First-principles data

gaseous SI2 by PBE0-D3(BJ) -> S-I distance (centre to ligand) 2.373 Å, intrinsic atomic orbital charge on the central S -0.14 e, Bader charge on the central S -0.22 e